Calculated properties

When ZrRu2Sn (Fm-3m) (-0.5% biaxial strain in the (001) plane) is calculated with HSE06 hybrid DFT (remark: doubtful), the calculated E_gap is 0.5 eV.